According to r2SCAN+rVV10, (0001)-oriented wurtzite Al0.67Sc0.33N between short-circuited titanium-terminated TiN(111) electrodes (8 cation planes thick, ordered alloy with zigzag chains of the rarer cation, rock-salt TiN strained to fit the film, abrupt single-domain model, polarized from bottom to top, with one added H atom in the layer of cation plane 2 from the bottom, one per 55 Å², neutral cell, planes counted from the interface that the polarization points away from) (remark: not checked against measurements; the electrode is strained by up to 5.6%) has a change in band position relative to the Fermi level in cation plane 1 on introducing the defect of -0.13 eV, a change in band position relative to the Fermi level in cation plane 2 on introducing the defect of -0.52 eV, a change in band position relative to the Fermi level in cation plane 3 on introducing the defect of -0.34 eV, a change in band position relative to the Fermi level in cation plane 4 on introducing the defect of -0.28 eV, a change in band position relative to the Fermi level in cation plane 5 on introducing the defect of -0.22 eV and a change in band position relative to the Fermi level in cation plane 6 on introducing the defect of -0.15 eV.